First-principles data

crystal  symmetry  case  functional  work function [eV]
AuSnSb (001) surface  P213, cubic  13.3 Å thick layer  WC  4.36
CaAg3In (100) surface  I4mm, tetragonal  8.2 Å thick layer  rev-vdW-DF2  3.88